Calculated properties

Mo (Im-3m), Sb on Mo's site / DFT-PBEsol (remark: this method missed its lab check) / diagonal component of the isotropic elastic dipole tensor, P11 = P22 = P33 (positive for lattice expansion) 6.3 eV
hydroxyl-terminated α-Al2O3(0001) at a bridging OH coverage of 15.3 nm⁻², C atom (bonded to 2 H, O and C; one of 4 alike) of intact adsorbed Hf(OEt)4, surface concentration Γ = 0.73 nm⁻² / r²SCAN ΔSCF on r²SCAN+rVV10 geometries (remark: not checked against measurements) / core-level C 1s binding-energy shift (relative to C bonded to 2 H, O and C in gaseous Hf(OEt)4) -0.87 eV / initial-state part of the C 1s shift (relative to C bonded to 2 H, O and C in gaseous Hf(OEt)4) -0.01 eV / final-state (screening) part of the C 1s shift (relative to C bonded to 2 H, O and C in gaseous Hf(OEt)4) -0.86 eV
isolated neutral Fe–Ga atom pair, different orbitals for different spins, lowest state found / scalar-relativistic CCSD(T) (remark: unlike r2SCAN's) / N↑ − N↓ at 1.2 Å separation 1
a-In–Ga–Zn–O with cation ratio In:Ga:Zn = 2:1:2, Zn atom (bonded to 3 O and 1 H; to 4 O without the defect; 1.73 Å from the defect) at an O vacancy holding two H (charge +2; as one H on metal and a hydroxyl; the missing O was bonded to 1 In, 1 Ga and 2 Zn; nearest metals Zn at 1.8 Å, Zn at 2.0 Å, Ga at 2.2 Å, In at 2.9 Å and Zn at 3.3 Å) / DFT-r2SCAN (remark: such values missed their lab check; a learned potential made the glass) / nuclear quadrupole coupling constant C_Q of ⁶⁷Zn 10.6 MHz / ηQ 0.66
SiOCH, modeled as methylated amorphous SiO2 with 2.8 Si-CH3 and 1.4 OH per nm², H2 adsorbed on a full inhibitor layer of (diethylamino)trimethylsilane (bound by SiMe3(NEt2) + H* → SiC3H9* + C4H11N; 0.7 per nm²), 1.45 nm² periodic slab, gas held at 10 Pa / transition-state theory on r²SCAN+rVV10 (remark: this method missed its lab check on layers' densities and losses; one patch of a glass that a learned potential made; the slab may have a lower form) / log10 θeq of the intact molecule at 250 °C, neglecting reactions -7.8
an extra Ga atom in hydrogenated amorphous silicon nitride (SiN:H) with 20% H, charge +1, mean over cells / DD-PBE0 on r²SCAN geometries (remark: not checked against measurements; the glass is a bond-switching model; a lower path may be missing; the guest binds to a flaw of the glass in some cells) / Em for migration 10 Å away from the lowest-energy site 2.24 eV
thermal ALD of Al3Sc on Al/Sc-terminated Al3Sc(111) from ScCp3, then AlI3, then H2, doses: 10 Pa for 2 s then 100 Pa for 10 s then 100 Pa for 10 s, with 5 s purges / a mean-field microkinetic model on rev-vdW-DF2 (worse than guessing on published processes) (remark: this model missed its lab check; the precursor already loosens a ligand as it lands; the model has no sink for the precursor's carbon, so any that stays limits growth; no growth of Al3Sc, with solid ScI3 favoured; that may be false, as this functional puts deposition too far uphill) / net Al deposition per ALD cycle at 100 °C 0.00 atoms/nm² / net Sc deposition per ALD cycle at 100 °C 0.00 atoms/nm²
gaseous CrOCl3⁻, triplet, anion of: trichlorooxochromium / ωB97X-D3(BJ) / zero-point energy EZP 0.193 eV / lowest harmonic vibrational frequency 102 cm⁻¹ / maximum harmonic vibrational wavenumber 1102 cm⁻¹
isolated neutral Ga–Sr atom pair, lowest electronic state found, relative to the separated-atom limit / scalar-relativistic Hartree-Fock (remark: not checked against measurements) / pair potential V(r) at r = 0.6 Å 1064.3 eV / pair potential V(r) at r = 0.7 Å 587.1 eV / pair potential V(r) at r = 0.8 Å 345.4 eV / pair potential V(r) at r = 0.9 Å 216.5 eV / pair potential V(r) at r = 1 Å 142.3 eV / pair potential V(r) at r = 1.1 Å 96.18 eV
sinoite (Si2N2O), (V_N–B_Si) defect complex, defect charge -1, electron spin 1/2, point symmetry ~C1 / DFT-HSE06 (remark: this charge is never the stable one) / combined contribution of all boron atoms to the net spin magnetisation 0.28 electrons / combined contribution of all nitrogen atoms to the net spin magnetisation 0.17 electrons / combined contribution of all oxygen atoms to the net spin magnetisation 0.09 electrons / combined contribution of all silicon atoms to the net spin magnetisation 0.47 electrons
gas-phase dissociation SiMe2(vinyl) → SiMe2 + C2H3 / PBE0-D3(BJ)//ωB97X-D3(BJ) (remark: not checked against measurements) / ΔE_diss(0 K) 3.26 eV
the reaction SiF* → F* + Si* on Si-terminated C54-TiSi2(111) precovered with 8.8 Si per nm², 1.36 nm² cell / rev-vdW-DF2 (remark: this method missed its lab check on clean surfaces' barriers) / activation energy (Ea) relative to the adsorbed reactant state 1.02 eV / activation barrier for the back reaction starting from separately adsorbed products 0.91 eV / ΔΔE_TS (covered − clean, each vs. gas phase) 0.36 eV
zinc-blende BP (F-43m), Sb_B defect, q = +2, without phonon-carrier scattering / HSE06 (partly with r²SCAN force constants) + T-matrix and Boltzmann transport (remark: the same calculation in r2SCAN missed its lab check on dopants that give free carriers; from a small supercell, whose images affect the defect strongly) / lattice thermal conductivity at room temperature for a defect concentration of 1 × 10¹⁷ cm⁻³ 527 W/(m·K) / lattice thermal conductivity κL (300 K, 1e18 defects/cm³) 482 W/(m·K) / κL at room temperature with 1 × 10¹⁹ defects/cm³ 348 W/(m·K) / lattice thermal conductivity κL (300 K, 1e20 defects/cm³) 148 W/(m·K) / lattice part of the thermal conductivity at room temperature with 1 × 10²¹ defects per cm³ 42.3 W/(m·K)
gas-phase reaction SnCl3(NHMe) → SnCl3 + NHMe / PBE0-D3(BJ) / reactant Sn-N distance to the leaving group 1.993 Å / total WMBO to the leaving ligand 0.85 / relaxed bond stiffness (inverse compliance) of the bond being cleaved 277 N/m / q_Bader(leaving ligand) in the reactant -0.43 e / non-ZPE-corrected dissociation energy to fragments in their unrelaxed geometries 271 kJ/mol
gas-phase reaction Zr(OH) → Zr + OH / a collision-limit estimate on PBE0-D3(BJ) (remark: not checked against measurements; spin-orbit coupling is treated only roughly; a ground state's spin is unsure) / log10 of the upper-bound first-order rate constant (s⁻¹) in the high-pressure limit at 200 °C -39.5 / log10 of the upper-bound first-order rate constant (s⁻¹) in the high-pressure limit at 300 °C -29.8 / log10 of the upper-bound first-order rate constant (s⁻¹) in the high-pressure limit at 400 °C -23.1
Al(N(CH3)2)F2 adsorbate on a γ-TiAl(110) slab with a terminating Al layer / RPBE//rev-vdW-DF2 (remark: the same calculation in rev-vdW-DF2 missed its lab check) / surface binding energy of the adsorbate, Eb (negative if bound) -1.61 eV / ΔEf (vs. Al(s), CH4(g), NH3(g), HF(g), H2(g)) -2.01 eV
the second transition state in the aqueous cleavage of the Si-O bond of Si(OH)2F-OSi(OH)3 (a cluster model of SiO2) by H2PO4⁻, 3 further explicit waters, etchant at 1 mol/L, associative path; at this point: Si-O breaks and H transfer / B3LYP-D4/C-PCM / r(Si–O_leaving) 1.916 Å / absolute value of the imaginary frequency 438 cm⁻¹
bare Cu(111), surface Cu atom (bonded to 9 Cu, and to I of the adsorbate; level with the adsorbate-free surface's top heavy atom; one of 10 alike) beside reacted SnI4 (split into I2Sn (on Cu) and 2 × I (on Cu)), coverage 1.14 per nm² / RPBE ΔSCF on r²SCAN+rVV10 geometries (remark: its lab check passed, but had no case like this; other products may be lower) / Cu 2p3/2 core-electron binding energy (CEBE) from EF on a scale anchored to one measured line 932.72 eV / ΔBE(Cu 2p3/2) vs. the substrate peak -0.09 eV
ion-pair dissociation channel e⁻ + Ge(O)H2 → GeH2⁺ + O⁻ + e⁻ (gas phase, cation as loosely bound fragments) / B2GP-PLYP-D3(BJ)//ωB97X-D3(BJ) (remark: not checked against measurements) / thermodynamic energy threshold E_thr at 0 K 11.99 eV
one Zn atom on free-standing monolayer 1T-PtSe2 with two Se vacancies, one in each face and as close as they can be / rev-vdW-DF2 on r²SCAN+rVV10 geometries (remark: not checked against measurements; leaving the opening costs more) / penetration barrier through the sheet from the landing site 0.67 eV
CoCp2 adsorbed on a free monolayer of MoS2, molecularly adsorbed at 0.72 per nm² / RPBE-D3//r²SCAN+rVV10 (remark: not checked against measurements; the gap nearly closes, so it's sensitive to the cell and method) / adsorption energy, negative when adsorption is favourable -0.77 eV
gas-phase abstraction Ir(MeCp)(cod) + H → Ir(cyclo[CH2CH2CHCHCH2CHCHCH])(MeCp) + H2, cod: 1,5-cyclooctadiene / transition-state theory with Eckart tunneling on PW6B95-D3(BJ)//ωB97X-D3(BJ) (remark: not checked against measurements) / log10 of the bimolecular rate constant in cm³/(molecule·s) at 100 °C (high-pressure limit) -11.5 / log10 of the bimolecular rate constant in cm³/(molecule·s) at 200 °C (high-pressure limit) -11.3 / log10 of the bimolecular rate constant in cm³/(molecule·s) at 300 °C (high-pressure limit) -11.1 / log10 of the bimolecular rate constant in cm³/(molecule·s) at 400 °C (high-pressure limit) -11.0
a-InGaZnO4 at a low density of 5.53 g/cm³, O atom (bonded to 3 In; 3.85 Å from the defect) at interstitial H (charge -1; as H on metal; nearest metals Ga at 1.6 Å, Zn at 1.7 Å, Ga at 3.1 Å, Ga at 3.1 Å and Ga at 3.1 Å) / DFT-r2SCAN (remark: such values missed their lab check; a learned potential made the glass; usually not the lowest form at this charge) / nuclear quadrupole coupling constant C_Q of ¹⁷O 2.57 MHz / ηQ 0.20
Hf0.5Zr0.5O2 in the polar orthorhombic Pca2_1 structure with Al replacing 12.5% and Ce replacing 6.25% of the cations, charge-balanced by vacancies on 3.12% of the O sites, zero external stress, random alloy modelled by one Hf13Zr13Al4Ce2O62 SQS / DFT-r2SCAN (remark: not checked against measurements; the polar phase is strongly distorted) / average high-frequency dielectric constant ε∞ 4.80
Mo-doped polar orthorhombic (Pca2_1) HfO2 with Mo on 12.5% of the cation sites and compensating vacancies on 6.25% of the cation sites, mechanically free, single Hf26Mo4O64 SQS, monodomain, long axis as 1, polarization as 3, sign of P taken from the fluorite reference / DFT-HSE06 (remark: not checked against measurements) / elastic modulus C44 71 GPa / elastic modulus C55 38 GPa / elastic modulus C66 74 GPa
SiMe3(NMe2) adsorbed on bare TiN(100), coverage 0.86 per nm², intact / RPA@PBEsol//r²SCAN+rVV10 (remark: not checked against measurements) / adsorption energy, negative when adsorption is favourable -0.91 eV
amorphous Si3N4 with 4.3 NH2 and 4.3 NH per 100 Å² of surface, reaction [C2H3O2]* + HfCp2Me2 → Me* + [C2H3O2]Hf(C5H5)2Me (HfCp2Me2 = bis(cyclopentadienyl)dimethylhafnium) at a full inhibitor layer of acetic acid (bound by AcOH + NH2* → C2H3O2* + NH3; 4.3 per nm²), less one molecule per cell,, 1.16 nm² periodic slab, gas held at 10 Pa / transition-state theory on ωB97M-V//r²SCAN+rVV10 (remark: not checked against measurements; its edge-sharing tetrahedra may be unusually reactive; one patch of a glass that a learned potential made; the slab has a lower form; with estimated vibrations) / log10 of the forward rate constant from the adsorbed state (s⁻¹) at 250 °C -11.3
2×1 reconstruction of the clean Si(001) surface, reaction SiH3Cl(g) → SiH2Cl* + H* (dissociative adsorption; SiH2Cl goes to the Ge atom and H to the Si atom) at neighbouring atoms of two dimers in one row (bare Si and bare Ge), slab model with a 2.36 nm² lateral cell / r²SCAN+rVV10 / d(Si–Ge) at the TS (bond formed) 2.73 Å / d(H–Si) at the TS (bond formed) 1.72 Å / d(Si–H) at the TS (bond cleaved) 1.70 Å / lower bound on the size of the imaginary frequency along the reaction coordinate at the TS 117 cm⁻¹
SiBrCl* → SiCl* + Br* on the Si-terminated Mo3Si(110) surface / RPBE//rev-vdW-DF2 (remark: not checked against measurements) / ΔE of reaction with adsorbates at infinite separation -0.10 eV
a-In–Ga–Zn–O with cation ratio In:Ga:Zn = 5:1:3, O atom (bonded to 2 In and 2 Zn; 2.90 Å from the defect) at an O vacancy holding one H (charge -1; as H on metal; the missing O was bonded to 2 In, 1 Ga and 1 Zn; nearest metals In at 1.8 Å, In at 1.9 Å, In at 2.7 Å, In at 3.3 Å and Ga at 3.6 Å) / DFT-r2SCAN (remark: not checked against measurements; a learned potential made the glass; it may ionize in a larger cell; metals trap two of the electrons, and in HSE06 such forms are almost never as stable as charge +1; without the cell's charged background, about 0.2 eV higher per unit of positive charge; with the core hole its sign may differ) / O 1s binding energy shift without final-state effects, relative to the O average in the defect-free film -0.29 eV / initial-state oxygen 1s core-electron binding energy minus that of the same atom without the defect -0.11 eV
an isolated pair of neutral Mn and Mo atoms, lowest electronic state found, spin-unrestricted / scalar-relativistic r²SCAN / N↑ − N↓ at 1.5 Å separation 1
monoclinic Ga2O3, Te_O defect, O site type: 3 × Ga at mean 1.91 Å, spin polarization 0 μB at q = +6 and 1 μB at q = +5, metastable minimum used for q = +6 / DD-r²SCAN (remark: it has rearranged away from the named sites; the same atoms are lower as another defect; one charge is never the lowest (negative U); an unsure charge correction) / mass-weighted structural difference ΔQ = (Σ mi ΔR_i²)^½ between charge states +6 and +5 3.91 amu^½ Å / maximum atomic displacement between charge states +6 and +5 0.48 Å